Calculated properties

formula & symmetry & system & theory & remark & result \\
\hline
adatom-reconstructed clean Ge(111)-2×2 & - & reaction SiF4(g) → SiF3* + F* (dissociative adsorption; SiF3 goes to the Ge rest atom and F to the Ge adatom) at an adatom and the nearest rest atom (bare Ge and bare Ge), lateral cell area of 1.66 nm² & r2SCAN+rVV10 & this method missed its lab check on barriers; a higher saddle may lie on the way & activation barrier relative to the adsorbed state 0.67 eV; transition-state energy relative to the separated reactants 0.41 eV; barrier for the reverse reaction 0.46 eV; overall kinetic barrier (largest cumulative energy climb between any state and a later one) 0.67 eV \\
pristine α-Al2O3(0001) & - & reaction Al* + SnCl4(g) → [1 Sn in Al's place, with 1 Cl adsorbed]* + AlCl3(g) at a top Al atom (originally bonded to 3 O), A = 1.37 nm² per surface cell & HSE06-D3(BJ)//r2SCAN+rVV10 & not checked against measurements & conversion reaction energy 0.55 eV \\
aqueous half-reaction [WOF2(OH)2]⁻ + H2O + e⁻ ⇌ [WF2(OH)4]²⁻ & - & - & ωB97M-V/C-PCM//B3LYP-D4 with no outer waters and a literature proton hydration energy & the same calculation in ωB97M-V/SMD missed its lab check & standard redox potential (vs. SHE) -1.68 V \\
a-InGaZnO (In:Ga:Zn = 1:4:1) & - & O atom (of a hydroxyl; neighbours Ga at 1.94 Å (which has 5 O), In at 2.09 Å (5 O); H at 0.987 Å; 0.99 Å from the defect) at interstitial H (charge +1; as a hydroxyl; nearest metals Ga at 2.4 Å, Ga at 2.6 Å, In at 2.6 Å, Ga at 2.8 Å and Ga at 2.9 Å), broadened by 1 eV, energy scale aligned to the experimental peak of ZnO & r2SCAN with a full core hole & such values missed their lab check; a learned potential made the glass; includes a lasting rearrangement of the glass & oxygen K-edge XAS onset (0.25 Mb cross-section threshold) 533.05 eV; centroid energy of the O K-edge absorption spectrum between 528 and 548 eV 539.81 eV; position of the 1st of 3 absorption peaks at the O K edge 534.5 eV; energy of the 2nd of 3 peaks in the O K-edge XANES 538.8 eV; O K-edge XANES peak position (peak 3 of 3) 541.5 eV \\
2H-MoSe2 (P63/mmc) with I on 6.25% of the Se sites (2.0×10²¹ cm⁻³) & - & bulk layered crystal, periodic array of neutral dopants, at the undoped r2SCAN+rVV10 lattice, no spin-orbit coupling & TASK on r2SCAN+rVV10 geometries & not checked against measurements; one dopant per cell can't show mixed charge states & n/ND 1 \\
supported Mn_6 cluster on bare InP(110) & - & most stable configuration found, no reaction with the surface & HSE06+D3(BJ)//r2SCAN+rVV10 & the same calculation in r2SCAN+rVV10 missed its lab check; the intact adatom is only metastable; a larger cell may hold a lower, longer shape; rests on an intact structure that is metastable against reacting with the surface; the program warned about an electronic state; the flat form isn't level & per-atom dissociation energy of the supported cluster into isolated adatoms 0.18 eV \\
the gas-phase dissociation CrCp(NH2)⁺ → CrCp⁺ + NH2 & - & - & ωB97M-V//ωB97X-D3(BJ) & not checked against measurements & fragmentation energy at 0 K 3.34 eV \\
gaseous RuH(hfac)(CO)2 & - & name: dicarbonyl(hexafluoroacetylacetonato)hydridoruthenium & binary-encounter-Bethe (BEB) theory on G0W0 levels//ωB97X-D3(BJ) & not checked against measurements & total EI cross section (70 eV) 28.4 Å²; total EI cross section (100 eV) 29.6 Å²; total EI cross section (200 eV) 26.1 Å²; total EI cross section (500 eV) 16.7 Å²; total EI cross section (1000 eV) 10.5 Å² \\
zincblende SiGe & - & complex of substitutional Sn on the Ge site and an interstitial H atom, an ordered alloy, charge 0, spin 1/2, about C3v symmetry, nucleus: H with 1 Si at 1.56 Å, part of the defect, 4.41 Å from the atom with the most spin & DD-PBE0 on HSE06 geometries & this charge is never the stable one; sensitive to the k-mesh & Voronoi atomic spin population ρ 0.041 electrons \\
clean Au(111) & - & ordered monolayer of the phosphonic acid C6H2F5O3P (R-PO(OH)2 → RPO3H* + ½ H2, R = pentafluorophenyl), coverage 2.75 molecules nm⁻², 1 per surface cell & rev-vdW-DF2 & without the herringbone reconstruction & average number of bonds anchoring the adsorbate to the surface 2 per molecule; mean bond length between adsorbate O and surface Au 2.33 angstrom \\
α-tin monoxide & - & complex of substitutional K on the Sn site and an O-site vacancy, charge +1, atom: K with 3 O at 2.60 to 2.62 Å, part of the defect & r²SCAN & - & ground-state Bader charge of K 0.81 e \\
bare (-111) surface of monoclinic HfO2 & - & reaction TiCl4 → TiCl3* + Cl* (dissociative adsorption), lateral cell size 1.31 nm² & rev-vdW-DF2//r2SCAN+rVV10 & not checked against measurements & initial-state adsorption energy ΔE_ads (negative if energetically favourable) -2.66 eV; final-state energy referenced to the separated reactants -2.55 eV; reaction energy referenced to the separated reactants, for the most favourable site found -2.66 eV \\
Si–O scission in Si(OH)3-OH by HF2⁻(aq) & - & microsolvated by 4 extra waters, 1 mol/L etchant, associative route & LC-ωPBE-D3(BJ)/SMD//B3LYP-D4 & this method missed its lab check; in ωB97M-V/SMD it lies below a neighboring minimum, so is no barrier from that side & ΔG of TS2 vs. separated reactants (H transfer, 25 °C) 32.7 kJ/mol \\
VN (vanadium nitride) & #187 & Ag interstitial migration & optB86b-vdW on r2SCAN geometries & not checked against measurements & true interstitial energy above the ground-state configuration on a host lattice site 0.91 eV \\
CdSe (cadmium selenide) & #186 & wurtzite phase, under uniaxial tensile stress in the [10-10] direction & r²SCAN & - & transverse strain perpendicular to the loading direction and to [-12-10] at 15% tensile strain -5.2 %; transverse strain perpendicular to the loading direction and to [-12-10] at 17.5% tensile strain -6.3 %; transverse strain perpendicular to the loading direction and to [-12-10] at 19.3% tensile strain -6.9 %; transverse strain perpendicular to the loading direction and to [-12-10] at 20% tensile strain -7.1 %; transverse strain perpendicular to the loading direction and to [-12-10] at 20.6% tensile strain -7.3 %; transverse strain perpendicular to the loading direction and to [-12-10] at 21.2% tensile strain -7.1 % \\
the reaction SiHCl3* → SiHCl2* + Cl* on Si-terminated Mo3Si(110) precovered with 7.4 Br per nm² & - & 1.35 nm² cell & harmonic transition-state theory on r2SCAN+rVV10//rev-vdW-DF2 & the same calculation in rev-vdW-DF2 missed its lab check on clean surfaces' barriers; an adsorbed state may be short-lived; the barrier may be too high, as the path starts above the reactants' lowest state; the layer rearranges into a higher form than its reference, and a lower one may exist; a lower path may have been missed & log10 of the reverse rate coefficient in s⁻¹ per surface site at 300 °C, for unit coverages of the reacting species 7.2 \\
organosilicate glass (SiCOH) with one methyl group to three Si (modelled as Si30C10O55H30) & - & reaction Si-O + H2S → Si-SH + H-O of one molecule with one Si-O bond, at the bond with the lowest transition state found & r2SCAN+rVV10 & barely checked against measurements; the glass is a bond-switching model; probably about 0.2 eV too low, to judge by coupled cluster on molecules & activation energy relative to the molecule's lowest-energy state next to the bond 1.58 eV \\
Al3InAs4 & #215 & substitutional Ge on the As site, chemically ordered alloy & r²SCAN & - & Bader charge of the Ge atom in charge state 0 -1.69 e; Bader charge of the Ge atom in charge state -1 -1.88 e \\
ZrN (zirconium nitride) & #225 & random distribution of Mo on the Zr sublattice, 6% of Zr sites, equivalent to 2.9 per 100 total lattice sites & GGA-PBEsol & - & typical nearest-neighbor distance d(Mo–Mo) 4.89 angstrom; typical separation of Mo from its nearest Zr neighbour 3.08 angstrom; typical separation of Mo from its nearest N neighbour 2.24 angstrom; typical nearest-neighbor distance d(Zr–Zr) 3.17 angstrom; typical separation of Zr from its nearest N neighbour 2.25 angstrom; typical nearest-neighbor distance d(N–N) 3.18 angstrom \\
InGaZnO4 in the amorphous state & - & reaction Zn-O + H2 → Zn-H + H-O of one molecule with one Zn-O bond, at one 1.99 Å bond picked as typical, with the attacked Zn bonded to 4 O, and the leaving O to 3 Zn and 1 In at angles of 107°, 108° and 126° to the bond, with the molecule beside it, before it reacts & r2SCAN+rVV10 & a learned potential made the glass & Bader charge on the attacked Zn atom 1.30 e; Bader charge q(O) of the leaving atom -1.28 e; AIM charge on the attacking hydrogen atom from the reactant molecule -0.02 e; transferred-H Bader charge -0.01 e \\
a-InGaZnO (In:Ga:Zn = 2:1:1) & - & Zn atom (bonded to 6 O; 3.72 Å from the defect) at an O vacancy with one H 2.2 Å away (charge -1; as H on metal; the missing O was bonded to 1 In and 2 Ga; the metals nearest to the vacant site are Ga at 1.0 Å, Ga at 1.8 Å, In at 2.7 Å, In at 3.0 Å and Zn at 3.4 Å) & HSE06 on r2SCAN geometries & such values missed their lab check; a learned potential made the glass; metals trap two of the electrons, and in HSE06 such forms are almost never as stable as charge +1 & QCC C_Q for Zn-67 14.5 MHz \\
Ti grain-boundary diffusion in fcc Cu along the Σ5 (210)[001] symmetric tilt boundary & - & - & r²SCAN & this method missed its lab check; may depend on the cell's width & Em(Ti_Cu–V_Cu) along [1-20] 1.66 eV \\
Sb_Sn-doped Zn2SnO4 (P4122) at 12.5% site fraction, 1.5×10²¹ Sb/cm³ & - & without spin-orbit coupling, periodic arrangement of neutral dopant atoms, undoped bulk r2SCAN cell dimensions & HSE06 on r2SCAN geometries & this method missed its lab check & computed bandgap shift upon doping, measured between the host-like band edges -0.242 eV \\
Ru & P63/mmc & free-standing 0.68 nm thick (11-20) film, 5 atomic layers, with 5 O atoms/nm² adsorbed in an ordered layer on the top face & PBEsol on rescaled r2SCAN geometries & not checked against measurements & surface binding energy per adsorbed O atom with respect to ½ O2 (negative if favourable, not ZPE-corrected) -2.73 eV \\